Simulation summary

[HSE06] IrNi5 intermetallic in #12, (110) face, 12.8 Å film (remark: doubtful: the cells may be in different spin or electronic states, so their differences needn't come from the stated change): work function φ = 4.58 eV
[r²SCAN] V8Mo intermetallic in #139, (101) face, 11.3 Å film: density of states within about 0.2 eV of the Fermi energy = 1.274 states/eV per atom
[r²SCAN] Hf4GeC2Bi(11-20) surface in #187, 8.3 Å film: density of states within about 0.2 eV of the Fermi energy = 0.436 states/eV per atom
[PBEsol] Ag2PdF4 (silver palladium fluoride) in #14: ΘD (elastic) = 180.5 K
[r²SCAN+SOC] LaZnSi in P-6m2, Au substituting for Zn, 1 in 8: density of states within about 0.4 eV of the Fermi energy = 0.590 states/eV per atom
[PBEsol] BaSrRu2O6 in I-42m: volume per atom = 12.3 Å3/atom
[r²SCAN] IrAg2CuAl4 intermetallic in #156, (11-20) face, 4.2 Å film: surface energy = 1.27 J m⁻²
[PBEsol] Ti4Co3Pd in C2/m: a = 7.318 Å, unit cell dimension b = 4.237 Å, c = 7.312 Å, ρ = 7.367 g/cm3, average nearest-neighbor distance ⟨dNN⟩ = 2.499 Å, mean Pd–neighbor distance (14 nearest neighbors) = 2.795 Å
[WC] ordered Si0.5Ge0.5 in #115, As dopant on a Ge site (next to 4 Si), 1 in 32 (remark: doubtful: it includes the strain energy of another functional's geometry): substitution energy = 0.32 eV
[r²SCAN] ScInMnMoO6 in R3: density of states within about 0.4 eV of the Fermi energy = 0.287 states/eV per atom, spin polarization near EF = 100 %, largest local spin magnetic moment μ_spin = 4.383 μ_B, ΔH_mix relative to Sc2MnMoO6 (R3) and In2MnMoO6 (R3) = 7.312 meV per atom
[PET-OMat-S (machine-learned potential)] Y3In3Se2S4 in #1 (remark: doubtful: the cells may differ in a second way, such as a distortion that only some of them made, so their differences needn't come from the stated change): K0 = 19 GPa
[PET-OMat-S+D3(BJ) (machine-learned potential)] SbAsSSe2 in #8: heat of formation = -0.23 eV atom⁻¹
[PBEsol+D3(BJ)] Mg8LaAg4 intermetallic in #139, Pb dopant on an Ag site, 25% Pb: density of states within about 0.4 eV of the Fermi energy = 0.432 states/eV per atom
[PBEsol] MnGa2S2Se2 in #1, neutral Se monovacancy (site 1 of 2), 35-atom cell, from the pure elements: E_f = 2.51 eV
[r²SCAN] Cr3MnGa2 intermetallic in #99, Ge dopant on a Ga site (next to 6 Cr, 4 Ga and 4 Mn), 1 in 8: substitution energy = 0.30 eV
[PBEsol] HfAgZn intermetallic in #189 (remark: without LO-TO splitting): highest phonon wavenumber at q = 0 (without LO–TO splitting) = 188 cm^-1